Formula, Space group, Method, Result
monoclinic Ca3Ga2Sn4, "C2/m, #12", DFT (r2SCAN), mean interband ε2 from 800 to 2500 nm 18
tetragonal Rh2PtCu, "I-4m2, #119", DFT (r2SCAN), permittivity at 633 nm (ε1) -30; permittivity at 633 nm (ε2) 37